We ran LDA+SOC on a sheet of InBi2Se4 (R-3m) (1 layer) and found that its formation energy is -0.27 eV/atom.

We ran HSE06 on Cs2PdSe2 (Pbam) and found that its formation energy is -1.03 eV/atom.

When SrZrSe3 (Pnma) is calculated with LDA (remark: doubtful: it includes the strain energy of another functional's geometry), the formation energy is -1.64 eV/atom.

When a sheet of W2S3Te (Cm) (1 layer) is calculated with r2SCAN+D3(BJ), the formation energy is -0.65 eV/atom.

We ran PBEsol on Ga$_5$AlTi$_8$ (C2/m, no. 12) and found that its formation energy is -0.47 eV/atom.

We ran r2SCAN+SOC on ZnRu$_2$Y$_3$ (P4/mmm, no. 123) (remark: doubtful: it includes the strain energy of another functional's geometry) and found that its formation energy is -0.39 eV/atom.

We ran PBEsol on Ni$_2$YLaGe$_4$ (Amm2, no. 38) and found that its formation energy is -0.80 eV/atom.

We ran HSE06 on ZnMgCu$_2$P$_4$O$_{14}$ (C2, no. 5) and found that its formation energy is -2.14 eV/atom.

When Ga$_6$Cu$_8$Ni (R-3, no. 148) is calculated with PBEsol, the formation energy is -0.09 eV/atom.

We ran PET-OMat-S (machine-learned potential) on La3Cu4Al3In (R3m) and found that its formation energy is -0.31 eV/atom.

We ran HSE06 on Ga$_2$SeTe$_2$ (Cc, no. 9) and found that its formation energy is -0.51 eV/atom.

When Ga$_5$N$_3$As$_2$ (C2, no. 5) is calculated with PET-MAD-S 1.6 (machine-learned potential), the formation energy is -0.33 eV/atom.

We ran LDA on Tl$_2$Na$_3$Br$_5$ (C2/m, no. 12) (remark: doubtful: it includes the strain energy of another functional's geometry) and found that its formation energy is -1.40 eV/atom.

We ran PBEsol on Co3Zn (R-3m) and found that its formation energy is 0.03 eV/atom.

When YMg$_3$Ca$_2$ (P4/mmm, no. 123) is calculated with r2SCAN, the formation energy is -0.09 eV/atom.

We ran LDA on GaAl$_3$In$_6$P$_{10}$ (C2, no. 5) (remark: doubtful: it includes the strain energy of another functional's geometry) and found that its formation energy is -0.34 eV/atom.

We ran PBEsol on Ca6Cu2N4SO (I4/mmm) and found that its formation energy is -1.12 eV/atom.

When InAu$_6$Sc$_2$ (C2/m, no. 12) is calculated with PBEsol, the formation energy is -0.60 eV/atom.

When NbTaY$_6$O$_{14}$ (C2, no. 5) is calculated with WC (remark: doubtful: it includes the strain energy of another functional's geometry), the formation energy is -3.48 eV/atom.

When HfZrIr2Sb2 (P-42m) is calculated with vdW-DF3-opt2, the formation energy is -0.63 eV/atom.

When NiCu4Al5 (P4/mmm) is calculated with HSE06 (remark: doubtful: it includes the strain energy of another functional's geometry), the formation energy is -0.29 eV/atom.

When SrBa$_2$S$_3$ (Immm, no. 71) is calculated with LDA (remark: doubtful: it includes the strain energy of another functional's geometry), the formation energy is -2.22 eV/atom.

We ran optB86b-vdW on Ti$_6$SnGePt (P-6, no. 174) (remark: doubtful: it includes the strain energy of another functional's geometry) and found that its formation energy is -0.55 eV/atom.

Measurements on RbHS (R-3m) find a formation enthalpy of -62.4 kcal/mol (298 K). We ran HSE06 on RbHS (Cmcm, no. 63) and found that its formation energy is -0.84 eV/atom.